We ran r²SCAN+rVV10 on the reaction B2H6 → B2H5* + H* (opening one of the surface's Si-Si bonds) on Si(100)-2×1:Cl, with a single Cl on every dimer atom (in-plane cell area 1.18 nm²) and found that its d_TS(B–Si) of the bond formed in the reaction is 2.27 angstrom, its d_TS(H–Si) of the bond formed in the reaction is 2.19 angstrom, its B–H separation at the saddle point for the bond that breaks is 1.36 angstrom, its Si-Si separation in the transition state, bond broken in the reaction is 3.04 angstrom and its lower bound on the saddle-point imaginary frequency is 659 1/cm.